Calculated properties

## orthorhombic F1 Se1 Y1 (Pnma)
r²SCAN+D4 results
net magnetization: 0.0 μB per atom

## monoclinic O2 Sc2 Se9 Zr4 (C2/m)
r²SCAN+rVV10 results
theoretical band gap: 0.7 eV

## NaRuP (P4/nmm)
r²SCAN+rVV10 results
atomic volume: 17 Å³ per atom

## orthorhombic Ge1 Se1 (Cmcm)
HSE06 results
theoretical band gap: 0.8 eV
experimental value: Ge1 Se1 (orthorhombic): band gap 1.2 eV (approximate value)

## rhombohedral B1 Be3 O7 Ta1 (R3m)
r²SCAN results
static dielectric constant κ: 11

## orthorhombic RbHfF5 (rubidium hafnium fluoride) (Cmce)
r²SCAN results
static dielectric constant κ: 8

## Ba2LaTaO6 (C2/m)
r²SCAN results
atomic volume: 16 Å³ per atom

## orthorhombic KMgVO4 (potassium magnesium vanadium oxide) (Cmcm)
r²SCAN results
formation energy per atom: -2.6 eV/atom

## tetragonal I2 Se4 Zn5 (P-4m2)
r²SCAN, averaged at 300 K results
⟨m_h*⟩: 1.27 m_e

## NaAg2Sb (Cmcm)
r²SCAN results
energy above the convex hull of competing phases: 22 meV atom⁻¹
electronic density of states at the Fermi level N(E_F): 0.32 per eV per atom

## Li3HSe (P63/mmc)
HSE06 results
theoretical smallest direct band-gap energy E_g,dir: 3.99 eV

## rhombohedral ordered Na0.5Li0.5CaCl3 (R3)
a switching path (energies and Berry phases in r²SCAN) results
theoretical polarization switching field: 15.0 MV/cm